Simulation summary

Within r2SCAN+rVV10, 1H-CaAlSi (element: Ca) is found to have a field gradient Vzz at Ca of 0.68 10²¹ V/m², an asymmetry η of the gradient at Ca of 0.00, a quadrupole coupling of ⁴³Ca of 0.67 MHz and a frequency of ⁴³Ca's highest NQR line of 0.14 MHz. RbCaSb (space group P4/nmm, no. 129) was studied in r2SCAN+rVV10, where its field gradient Vzz at Ca equals 1.52 10²¹ V/m², its asymmetry η of the gradient at Ca equals 0.00, its frequency of ⁴³Ca's highest NQR line equals 0.32 MHz and its quadrupole coupling of ⁴³Ca equals 1.50 MHz. Within r2SCAN+rVV10, CaPdSi (space group P21/c) is found to have a field gradient Vzz at Ca of 1.26 10²¹ V/m², an asymmetry η of the gradient at Ca of 0.99, a frequency of ⁴³Ca's highest NQR line of 0.24 MHz and a quadrupole coupling of ⁴³Ca of 1.24 MHz. CaNi2Al3 (space group P6/mmm) was studied in r2SCAN+rVV10, where its field gradient Vzz at Ca equals 2.60 10²¹ V/m², its asymmetry η of the gradient at Ca equals 0.00, its frequency of ⁴³Ca's highest NQR line equals 0.55 MHz and its quadrupole coupling of ⁴³Ca equals 2.57 MHz.